PBEsol on HSE06 geometries gives Os_In in bixbyite indium sesquioxide (#206) (charge +3, spin 1, on the In site with 6 O at a mean 2.19 Å, about C2 symmetry, nucleus: In with 6 O at 2.08 to 2.43 Å, 3.43 Å from the atom with the most spin, mean of 2 alike) (remark: the sign means little, as η is near 1) a NQCC of ¹¹⁵In of -65.6 MHz.